DFT results

According to DFT-HSE06, O on N's site with added H near the interface of Al2SiO5 on GaN(0001) (4.1 Å into the GaN from interface 1, the Ga face, (0001), of GaN against Al2SiO5) (remark: one site in one model; its depth differs with its charge) has a net spin moment, q = +2 of 0.00 Bohr magnetons.

According to HSE06 on r2SCAN geometries, an In atom (bonded to 5 O and 1 H; to 5 O without the defect; 2.00 Å from the defect) at an O vacancy with one H 2.1 Å away (charge -1; as H on metal; the missing O was bonded to 2 In and 2 Zn; the metals nearest to the vacant site are In at 1.4 Å, Zn at 2.2 Å, Zn at 2.6 Å, Zn at 2.7 Å and In at 2.7 Å) in amorphous oxide with a metal composition of In:Ga:Zn = 5:1:6 (remark: such values missed their lab check, which had only other elements; a learned potential made the glass; the structure isn't a minimum in HSE06; it may ionize in a larger cell; metals trap two of the electrons, and in HSE06 such forms are almost never as stable as charge +1; the sign means little, as η is near 1) has a ¹¹⁵In quadrupolar coupling constant C_Q of -110 MHz.

At the RPBE//r2SCAN+rVV10 level, the reaction O-Si(SiCl3)Cl2* + H2O2 → O-Si(SiCl3)Cl(OOH)* + HCl (co-reactant's ligand exchange; following O-H* + Si2Cl6 → O-Si(SiCl3)Cl2* + HCl; the grafted Si is bonded to one O of the surface; SiCl3 = trichlorosilyl) on α-cristobalite SiO₂(101) surface with 4.9 single silanol groups/nm² (1.63 nm² cell) (remark: r2SCAN+rVV10 missed its lab check on barriers) shows an intrinsic activation energy (adsorbed state to transition state) of 0.83 eV, a saddle-point energy relative to the reactant asymptote of 0.86 eV, an Ea,rev (from adsorbed products) of 0.85 eV and a maximum rise in energy from any state to a later one on the full reaction and desorption profile of 0.86 eV.

According to LAK on r2SCAN geometries, R3m InGaZnO₄ with W substituted for 4% of the Zn atoms (4.9×10²⁰ cm⁻³) (crystal with Ga and Zn in separate layers, periodic array of neutral dopants, at the undoped r2SCAN lattice, site symmetry 3m, no spin-orbit coupling) (remark: the same calculation in HSE06 missed its lab check) has a theoretical doped-minus-undoped band gap difference using the host-like band edges of -0.002 eV.

According to DFT-PBEsol, As-doped Cu Σ5 (310)[001] symmetric tilt grain boundary (fcc) (one solute atom per 0.81 nm²) (remark: the same calculation in r2SCAN missed its lab check) has a ΔE_seg for the most stable segregation site, bulk Cu substitutional reference (negative = attractive) of -0.60 eV.

According to HISS, a Na_Al center in wurtzite aluminum nitride (net spin 1 μB at charge -1 and 0 μB at charge -2) (remark: such values missed their lab check) has a classical (Franck-Condon) emission energy for radiative electron capture at charge -1 of 3.37 eV, a vertical absorption energy for exciting an electron from the defect at charge -2 to the conduction band of 5.17 eV, an Eem for hole capture at q = -2 (vertical, if radiative) of 1.45 eV and a vertical optical transition energy for hole ionization at q = -1 of 3.24 eV.

According to harmonic transition-state theory on r2SCAN+rVV10//rev-vdW-DF2, the reaction N2H4* + F* → NH2NH* + HF* on Rh(111) precovered with 9.9 F per nm² (1.01 nm² cell) (remark: the same calculation in rev-vdW-DF2 missed its lab check on clean surfaces' barriers; the slab's lower magnetic state isn't used) has a log10 of the site-normalized forward rate constant in s⁻¹ at unit coverages, 200 °C of 6.2, a log10 of the site-normalized forward rate constant in s⁻¹ at unit coverages, 300 °C of 7.4 and a log10 of the site-normalized forward rate constant in s⁻¹ at unit coverages, 400 °C of 8.3.

At the r2SCAN with HSE06 band edges + a polaron self-interaction correction level, an Er_Hf center in zircon-type hafnium orthosilicate (remark: this method missed its lab check on levels) shows a ZPL energy for electron capture by the 0 charge state of 6.36 eV, a Franck–Condon relaxation energy on electron trapping by the 0 charge state of 1.08 eV, a mean phonon energy ħω for electron capture at q = 0 of 74 meV, a lower-bound estimate of the Huang–Rhys parameter S for electron trapping in charge state 0 of 14.6, a classical CC-diagram barrier to nonradiative electron trapping by a defect of charge 0 of 6.50 eV and a PL FWHM (300 K, electron capture, initial charge 0) of 0.70 eV.

At the DFT-PBEsol level, Mo_2 cluster on the bare (0001) surface of hexagonal La₂O₃ (lowest form found, unreacted with the surface) (remark: the same calculation in r2SCAN+rVV10 missed its lab check) shows an energy gain per atom on clustering of isolated adatoms (positive if clustering is favourable) of 2.47 eV, an E_(N−1) + E1 − EN (adsorbed clusters and isolated adatom) of 4.94 eV, an E_form per atom (vs. bulk metal) of 3.50 eV and a binding energy per atom relative to free atoms (positive = bound) of 3.62 eV.

At the DFT-HSE06 level, a Bi_Si-S_Si pair in diamond cubic silicon [Fd3̄m] (charge 0, spin 1/2, about Cs symmetry, nucleus: Si with 1 S at 2.33 Å and 3 Si at 2.33 to 2.35 Å, with the most spin, mean of 2 alike) (remark: probably depends on the cell's size; the isotropic part lacks core polarization) shows a smallest-magnitude principal value of the ²⁹Si hyperfine tensor of -19.5 MHz, an intermediate-magnitude principal value of the ²⁹Si hyperfine tensor of -19.8 MHz and a largest-magnitude principal value of the ²⁹Si hyperfine tensor of -51.8 MHz.

At the DD-PBE0 on r2SCAN geometries level, an interstitial Ti atom in a-SiOₓ (x = 1.5) (charge +3, Fermi level at mid-gap, mean over cells' lowest sites) (remark: not checked against measurements; the glass is a bond-switching model; the glass settled further in some cells) shows a solution energy relative to a free Ti atom of 1.29 eV.

According to RPBE//r2SCAN+rVV10, the reaction C2H2(g) → C2H2* (addition to dangling bonds; one C atom bonds to each site) at two neighbouring atoms of a step's edge (bare Si and bare Si) on stepped (0001̄) surface of 4H-SiC (bilayer step height), all other surface sites capped by H (2.62 nm² cell) (remark: r2SCAN+rVV10 missed its lab check on barriers; a spin crossing wasn't calculated; a structure isn't fully relaxed; its electronic state is in doubt) has an E_act, greatest rise from an energy minimum to a first-order saddle point of 0.13 eV.

At the r2SCAN on r2SCAN+rVV10 geometries level, γ-InSe (R3m) with Br on 2% of the Se sites (3.4×10²⁰ cm⁻³) (bulk layered crystal, periodic array of neutral dopants, site beside 3 In (in its layer's upper half, along z), at the undoped r2SCAN+rVV10 lattice, site symmetry 3m, no spin-orbit coupling) (remark: the same calculation in HSE06 missed its lab check; another form is close in energy, and other methods may prefer it; the sampled k-points may miss some valleys) shows an increase in the optical gap ΔEg,opt (undoped host, equal electron density in jellium) of 0.826 eV, an electron effective mass from the plasma frequency (undoped host in jellium, same n) of 0.314 m0 and a bare plasma energy of the jellium-doped host at the same electron density of 1.22 eV.

At the DFT-r2SCAN level, In on Al's site near the interface of amorphous Al2O3 on amorphous In3GaZn2O8 (1.1 Å into the amorphous Al2O3 from interface 2, at a site bonded to 4 O, Fermi level at the VBM of amorphous In3GaZn2O8, against tetragonal In and fcc Al) (remark: one site in one model; not checked against measurements) shows a formation energy for a defect charge of 0 of 3.55 eV.

At the ωB97M-V//ωB97X-D3(BJ) level, the gas-phase reaction MoO2Br2 + Si(NH2)(OSiH3)3 → MoO(OSi(OSiH3)3)(NH2)Br2 (second reactant: a molecular model of an amino group on oxide; surface modeled: silicon oxynitride) (remark: another of the model's groups binds in the highest saddle, which may lie too low) shows a quantum tunnelling correction factor at 100 °C from the Eckart model for the highest transition state of 1, a quantum tunnelling correction factor at 200 °C from the Eckart model for the highest transition state of 1, a quantum tunnelling correction factor at 300 °C from the Eckart model for the highest transition state of 1 and a quantum tunnelling correction factor at 400 °C from the Eckart model for the highest transition state of 1.

According to DFT-PBEsol, polar o-phase (Pca21) ZrO₂ containing uncompensated O vacancies at a site concentration of 3.12% (clamped to the polar phase's (001) plane at -2% biaxial strain, in its own lowest orientation, Zr32O62 cell) (remark: not checked against measurements) has a pseudocubic short-axis length of 4.951 Å, a bpc (apc ≤ bpc ≤ cpc) of 5.149 Å and a longest pseudocubic lattice constant of 5.267 Å.

At the harmonic transition-state theory on r2SCAN+rVV10//rev-vdW-DF2 level, the step MoO₂Br₂* + Si* → MoO₂Br* + SiBr* on Mo₅Si₃(110) with Si termination (remark: the same calculation in rev-vdW-DF2 missed its lab check on barriers) shows a log10 of the site-normalized forward rate constant in s⁻¹ at unit coverages, 200 °C of 0.5, a log10 of the site-normalized forward rate constant in s⁻¹ at unit coverages, 300 °C of 2.7, a log10 of the site-normalized forward rate constant in s⁻¹ at unit coverages, 400 °C of 4.3 and a base-10 logarithm of the per-site reverse rate constant in s⁻¹ at 300 °C and unit coverages of -2.1.

According to PW6B95-D3(BJ)//ωB97X-D3(BJ), the gas-phase proton-transfer reaction Hf(CH₃O)₄ + PH₃ → Hf(CH₃O)₃(PH₂) + CH₃OH (remark: the same calculation in ωB97M-V missed its lab check on transition metals' reaction enthalpies) has an enthalpy of reaction at 298 K of 108.9 kJ/mol.

According to LAK on r2SCAN geometries, a Ga atom (bonded to 4 O; 3.96 Å from the defect) at an O vacancy holding one H (charge -1; as H on metal; the missing O was bonded to 3 In and 1 Ga; nearest metals Ga at 2.0 Å, In at 2.3 Å, In at 2.3 Å, In at 2.4 Å and Ga at 2.8 Å) in amorphous oxide with a metal composition of In:Ga:Zn = 2:3:1 (remark: such values missed their lab check; a learned potential made the glass; it may ionize in a larger cell; metals trap two of the electrons, and in HSE06 such forms are almost never as stable as charge +1; includes a lasting rearrangement of the glass) has a quadrupole interaction constant C_Q of the ⁷¹Ga nucleus of 18.4 MHz.

At the DFT-r2SCAN level, a Ga dangling bond (backed by three N) with added NH2 near the interface of HfO2 on GaN(0001) (0.7 Å into the GaN from interface 1, the Ga face, (0001), of GaN against HfO2) (remark: one site in one model; the passivant also bonds to other atoms; its depth differs with its charge; this method missed its lab check) shows a nitrogen-hydrogen bond length, charge state 0 of 1.017 Å, a harmonic N–H stretching wavenumber in charge state 0 of 3480 cm-1, an anharmonic N-H stretch vibration wavenumber, q = 0 of 3332 cm-1, a harmonic ω(N-D) at charge state 0 of 2543 cm-1 and an anharmonic N-deuterium stretching vibrational frequency in the 0 charge state of 2464 cm-1.

At the HSE06 on r2SCAN+rVV10 geometries level, rock salt AlN with As on 2.08% of the anion sites (stress-free, Al48N47As cell) (remark: the same calculation in r2SCAN+rVV10 missed its lab check) shows an energy above the wurtzite phase of 356.8 meV per formula unit.

At the HISS level, a Ga dangling bond with three N back-bonds and added CH₃ near the Si₃N₄ interface on the polar faces of GaN (0.6 Å into the GaN from interface 1, the Ga face, (0001), of GaN against Si3N4) (remark: one site in one model; a metastable level in HSE06; the glass itself may hold the carrier; a lower structure may be missing; the carrier is trapped on other atoms nearby; its depth differs with its charge; the same calculation in HSE06 missed its lab check) shows an ε(+1/0) − E_VBM, GaN of 0.83 eV.

According to r2SCAN+rVV10, SrZrO₃ perovskite, Sr site shared with 1 Bi and 1 K per 8 formula units (lowest arrangement found, stress-free, space group P1) (remark: not checked against measurements; functionals give different space groups) has an O-projected weight of the valence band edge of 0.88, a Bi-projected weight of the valence band edge of 0.08, a Zr-projected weight of the conduction band edge of 0.84, a Sr-projected weight of the conduction band edge of 0.08 and an O-projected weight of the conduction band edge of 0.06.

According to DD-RSH-CAM, a Ptᵢ center in orthorhombic tantalum(V) nitride (remark: a lower state may be missing; a further charge may be stable; this method missed its lab check) has a lower limit of the stable charge states of 0.00 e.